Computed values

Formula  System  Method  Remark  Al 2p CEBE (zero at EF, scale calibrated to one measured line) [eV]
non-crystalline Al₂O₃ confined between the (001) faces of two TiN electrodes  Al atom (bonded to 5 O at 1.76 to 2.13 Å; 4.0 Å into the amorphous Al2O3 from the electrode's outer plane) in a stack  LAK ΔSCF on r²SCAN geometries  atoms' shifts narrowly missed their lab check; one small model of the interface; the stack has a lower, rebuilt form; the oxide's binding energies are probably too high  76.16
amorphous Al₂O₃ film between (110)-oriented tungsten electrodes  Al atom (bonded to 5 O at 1.79 to 2.05 Å; 5.5 Å into the amorphous Al2O3 from the electrode's outer plane) in a stack  LAK ΔSCF on r²SCAN geometries  atoms' shifts narrowly missed their lab check; one small model of the interface; the stack has a lower, rebuilt form; the oxide's binding energies are probably too high  76.10
amorphous HfO2 between Ti3AlC(001) electrodes  mean line of the regular Al atoms inside the electrode in a stack  r²SCAN ΔSCF  one small model of the interface  72.15